Simulation summary

TM run on NiSe, thin film exposing the (0001) face, thickness t ≈ 8 Å finished: calculated VBM–CBM gap = 0.00 eV
DFT-LDA run on tetragonal AlIn4Mg5 in P4/mmm, (110) surface plane, slab thickness = 9.0 Å finished: work function φ = 4.14 eV
r2SCAN meta-GGA run on Mg2LaPrPt2In6 in Pmm2 finished: density of electronic states g(E) within roughly 0.4 eV on either side of the Fermi level = 0.465 states/eV per atom, spin polarisation near the Fermi level = 61.63 %, largest on-site spin moment = 2.210 μB
HSE06 hybrid DFT run on rhombohedral Pb4SSe2Te in R3m, substitutional antimony on the lead site (next to 3 Se and 3 Te), 1/16 substitution finished: calculated widest DOS gap near the Fermi level E_F = 0.817 eV, calculated energy separation between the highest filled and lowest empty states = 0.000 eV
HSE06 hybrid DFT run on monoclinic Cu5Na8O10 in Cm, neutral vacant copper site (site 2 of 3), supercell size: 46 atoms finished: density of electronic states g(E) within roughly 0.4 eV on either side of the Fermi level = 0.080 states/eV per atom, spin polarisation near the Fermi level = 50.04 %, net μ_spin per cell = 3 μB, largest on-site spin moment = 0.683 μB
BLYP run on orthorhombic AuRh2La2 in Cmmm, (110) surface plane, slab thickness = 11.4 Å finished: density of electronic states g(E) within roughly 0.2 eV on either side of the Fermi level = 0.576 states/eV per atom
r2SCAN meta-GGA run on rhombohedral VTi3HfN5 in R3m, substitutional manganese on the vanadium site, 1/4 substitution (remark: doubtful: the cells may be in different spin or electronic states, so their differences needn't come from the stated change) finished: density of electronic states g(E) within roughly 0.4 eV on either side of the Fermi level = 0.423 states/eV per atom, net μ_spin per cell = 9.143 μB
r2SCAN meta-GGA run on monoclinic WTa4C2N3 in Cm, neutral vacant tantalum site (next to 4 C and 2 N), supercell size: 30 atoms finished: average outward movement of the atoms coordinating the defect site = 0.116 angstrom, largest displacement of a host atom = 0.164 angstrom
HSE06 hybrid DFT run on orthorhombic Zn3CuAg2 in Cmmm (remark: doubtful: it includes the strain energy of another functional's geometry) finished: E_form = -0.06 eV per atom
PET-OMat-S (machine-learned potential) run on orthorhombic GaIn2Fe13 in Amm2 finished: bulk modulus K = 125 GPa
HSE06 hybrid DFT run on monoclinic SrCF in C2/m, (010) surface plane, slab thickness = 6.1 Å finished: average nearest-neighbour interatomic distance = 2.018 angstrom, film thickness measured between the outermost atomic centers = 4.111 angstrom, minimum interatomic distance = 1.242 angstrom
PET-OMat-S (machine-learned potential) run on rhombohedral ZnPt3Ca2 in R-3m, neutral vacant calcium site, 24-atom simulation cell, with respect to the elemental phases finished: energy of formation = 1.90 eV
HSE06 hybrid DFT run on triclinic Ge7S3SeTe3 in P1, neutral selenium antisite on the sulfur site (site 2 of 3), 70-atom simulation cell, with respect to the elemental phases (remark: doubtful: it includes the strain energy of another functional's geometry) finished: energy of formation = -0.03 eV
rMS-RPBEl run on orthorhombic In2Ba2AsP in Pmn2_1 (remark: doubtful: it includes the strain energy of another functional's geometry) finished: E_form = -0.82 eV per atom
HSE06 hybrid DFT run on trigonal FeHf6Ge2 in P31m finished: density of electronic states g(E) within roughly 0.4 eV on either side of the Fermi level = 0.752 states/eV per atom
HSE06 hybrid DFT run on tetragonal ZnHfMg in P4/nmm, (100) surface plane, slab thickness = 8.0 Å (remark: doubtful: it includes the strain energy of another functional's geometry) finished: surface energy σ = 1.39 J/m²